First-principles data

Crystal & Space group & System & Functional & Remark & Result \\
\hline
β-PtO2 & Pnnm & interstitial Cu (Cu_i) & r2SCAN with HSE06 band edges & - & emission FWHM at room temperature for hole capture in charge state +1 0.19 eV \\
NbO2 & I41/amd & (001) surface, ending in NbO2 over NbO2 & DFT (r2SCAN) & - & work function 3.32 eV \\
m-HfO2 & - & S–Cu complex (S_O–Cu_i) & DFT (r2SCAN) & a level of S_O–Cu_i may be missing & pairing energy for (S_O-Cu_i) (q = +4) from S_O (q = +2) + Cu_i (q = +2) (> 0 is attractive) -0.52 eV; pairing energy for (S_O-Cu_i) (q = +2) from S_O (q = 0) + Cu_i (q = +2) (> 0 is attractive) 0.53 eV; pairing energy for (S_O-Cu_i) (q = +1) from S_O (q = 0) + Cu_i (q = +1) (> 0 is attractive) 0.75 eV; pairing energy for (S_O-Cu_i) (q = -1) from S_O (q = 0) + Cu_i (q = -1) (> 0 is attractive) 0.88 eV \\
CuGePS & R3m & Cu vacancy, in the growth that favours it most & r2SCAN with HSE06 band edges & - & ΔHf (EF = E_VBM + Eg/2) 0.54 eV \\